HSE06 gives K2NiH4 (space group I4/mmm) a theoretical smallest direct gap of 3.137 eV.
PBEsol predicts that tetragonal CuRh4Sc5 (space group #123) has a density of states within about 0.2 eV of the Fermi level of 0.434 states/eV per atom.
PBEsol gives alpha-Co (space group #194) (parallel spin alignment) a largest spin moment on one atom of 1.534 μB. When Co (P63/mmc) is measured, the ordered moment is 1.72 μB (for Co, 0 K, neutron diffraction).
rev-vdW-DF2 gives β-BBO (BaB2O4) (-2% axial strain in the [0001] direction) a theoretical smallest direct gap of 5.050 eV.
PBEsol predicts that Ta4FeCu3 (space group Pmmm) has a net magnetic moment of 0.11 μB/atom.
r2SCAN predicts that rhombohedral WCrN2 (space group #160) (up-up-down spin configuration) has a net magnetic moment of 0.21 μB/atom.
HSE06 predicts that monoclinic Cu2UP2O10 (space group #12) ((010) in-plane biaxial strain of +2%) has a net magnetic moment of 0.00 μB/atom.
PBEsol+D3 gives rhombohedral BiSnTe3 (space group #148) (remark: doubtful: it includes the strain energy of another functional's geometry) a formation energy of -0.14 eV/atom.